First-principles data

Sc3WO7 (scandium tungsten oxide) (C2221); r2SCAN+U shifted to the HSE06 gap; theoretical optical absorption onset relative to Eg 0.43 eV; direct absorption onset at α = 10 μm⁻¹ 3.86 eV; optical absorption coefficient for vertical transitions at a wavelength of 589 nm 0.12 per μm; maximum theoretical PV efficiency for a 0.5-micrometer-thick absorber (direct absorption only) 10.3 %
intermetallic Sr2Ca3 (Ibam); r²SCAN; volume 48.9 Å³/atom